First-principles data

r²SCAN+D4 predicts that the (101) surface of Li2O (space group P42/mnm) (10.0 Å film) has a valence band maximum below the vacuum level of 4.17 eV.
WC predicts that ZnAlSbTe(11$\bar{2}$0) surface (space group #160) (8.7 Å slab) has a valence band maximum below the vacuum level of 5.10 eV.